r²SCAN gives tetragonal CoTiN [P4/nmm, tetragonal] a ρ of 6.56 g/cm^3, a cohesive energy E_c of 5.94 eV per atom and a density of states at the Fermi level of 0.408 per eV per atom.
r²SCAN predicts that hexagonal LiCaP [P-62m, hexagonal] has a ρ of 2.23 g/cm^3, an energy relative to the most stable decomposition products of 7 meV per atom and a cohesive energy E_c of 3.55 eV per atom.
r²SCAN predicts that Ga2MoO5 [Pnnm] has a ρ of 5.16 g/cm^3, an energy relative to the most stable decomposition products of 85 meV per atom and a cohesive energy E_c of 5.20 eV per atom.
r²SCAN gives orthorhombic LiScO2 (lithium scandate) [Pnma, orthorhombic] a ρ of 3.44 g/cm^3, an energy relative to the most stable decomposition products of 33 meV per atom and a cohesive energy E_c of 6.04 eV per atom.
r²SCAN predicts that rhombohedral NaRh2NbO6 [R3, rhombohedral] has a ρ of 6.24 g/cm^3, an energy relative to the most stable decomposition products of 44 meV per atom and a cohesive energy E_c of 5.32 eV per atom.
r²SCAN predicts that trigonal Ti4RuGe [P3m1, trigonal] has a ρ of 6.55 g/cm^3, an energy relative to the most stable decomposition products of 51 meV per atom, a cohesive energy E_c of 5.39 eV per atom and a density of states at the Fermi level of 0.37 per eV per atom.
r2SCAN+rVV10 gives Bi2ZrO5 [P21/c] a ρ of 8.93 g/cm^3, an energy relative to the most stable decomposition products of 41 meV per atom and a cohesive energy E_c of 5.39 eV per atom.
r²SCAN predicts that tetragonal Sr2CrMn2P2O2 [I4/mmm, tetragonal] has a ρ of 4.76 g/cm^3, an energy relative to the most stable decomposition products of -43 meV per atom and a cohesive energy E_c of 4.61 eV per atom.